DFT results

Crystal; Space group; System; Theory; Remark; cut-off frequency below which phonon modes account for 50% of the lattice heat conduction [THz]; Phonon MFP at 50% thermal conductivity accumulation [nm]
β-Ga2O3; -; Fe at an interstitial site, within the relaxation time approximation at 300 K, 1 × 10^20 defects per cm^3, each with charge +1 and 3 unpaired electrons, no scattering by free carriers; PBEsol (partly with r2SCAN force constants) + T-matrix and Boltzmann transport; "the same calculation in r2SCAN missed its lab check on dopants that give free carriers; the defect's scattering is probably a little low; leaves out scattering by the defect's spin or reorientation; rough, as an atom is too loosely held to be harmonic"; 2.1; 53
zinc-blende GaAs; F-43m; La on Ga's site, neutral, La relaxed off the site, 1e20 defects/cm³, 300 K, relaxation-time approximation; PBEsol (partly with r2SCAN force constants) + T-matrix and Boltzmann transport; "the same calculation in r2SCAN missed its lab check; from a small supercell, whose images affect the defect strongly"; 1.0; 170
zinc-blende BAs; -; C substitutional on As, charge state -1, free-carrier scattering neglected, defect concentration 1 × 10²⁰ cm⁻³, T = 300 K, RTA; HSE06 (partly with r2SCAN force constants) + T-matrix and Boltzmann transport; "the same calculation in r2SCAN missed its lab check on dopants that give free carriers; from a small supercell, whose images affect the defect strongly"; 3.6; 390
alpha-Al2O3; R-3c; As on Al's site, neutral, 1e20 defects/cm³, 300 K, relaxation-time approximation; HSE06 (partly with r2SCAN force constants) + T-matrix and Boltzmann transport; the same calculation in r2SCAN missed its lab check; 3.9; 48
wurtzite BeO; P63mc; Ge on Be's site, charge +2, no free-carrier scattering, 1e20 defects/cm³, 300 K, relaxation-time approximation; HSE06 (partly with r2SCAN force constants) + T-matrix and Boltzmann transport; "the same calculation in r2SCAN missed its lab check on dopants that give free carriers; the defect's scattering is probably a little low"; 10; 41
zinc-blende AlP; F-43m; Cl on P's site, charge +2, no free-carrier scattering, 1e20 defects/cm³, 300 K, relaxation-time approximation; r2SCAN + T-matrix and Boltzmann transport; "this method missed its lab check on dopants that give free carriers; the defect's scattering is probably a little low"; 3.5; 58
wurtzite GaN; -; Ir substitutional on Ga, charge state +2, free-carrier scattering neglected, defect concentration 1 × 10²⁰ cm⁻³, T = 300 K, RTA; r2SCAN + T-matrix and Boltzmann transport; "this method missed its lab check on dopants that give free carriers; the defect's scattering is probably a little low"; 1.8; 590
diamond cubic Si; -; substitutional Se atom, charge state +2, free-carrier scattering neglected, defect concentration 1 × 10²⁰ cm⁻³, T = 300 K, RTA; r2SCAN + T-matrix and Boltzmann transport; this method missed its lab check on dopants that give free carriers; 1.6; 1500
BN; F-43m, no. 216; C substitutional on N, charge state -1, free-carrier scattering neglected, defect concentration 1 × 10²⁰ cm⁻³, T = 300 K, RTA; PBEsol (partly with r2SCAN force constants) + T-matrix and Boltzmann transport; "the same calculation in r2SCAN missed its lab check on dopants that give free carriers; the defect's scattering is probably a little low"; 10; 310
2H-AlN; -; P substitutional on N, BTE-RTA at 300 K, neutral defect density of 1e20 cm^-3; HSE06 (partly with r2SCAN force constants) + T-matrix and Boltzmann transport; the same calculation in r2SCAN missed its lab check; 3.4; 510
zinc-blende Ge0.5Si0.5; -; Zn substitutional on Ge, modeled as ordered, q = -2 defects at 1E20/cm³, 300 K, single-mode relaxation-time approximation, no phonon scattering by electrons or holes; PBEsol (partly with r2SCAN force constants) + T-matrix and Boltzmann transport; "the same calculation in r2SCAN missed its lab check on dopants that give free carriers; the real, disordered material conducts heat much less well"; 1.6; 910
MgO; Fm-3m; As on Mg's site, charge +1, no free-carrier scattering, 1e20 defects/cm³, 300 K, relaxation-time approximation; PBEsol (partly with r2SCAN force constants) + T-matrix and Boltzmann transport; "the same calculation in r2SCAN missed its lab check on dopants that give free carriers; the defect's scattering is probably a little low"; 6.2; 29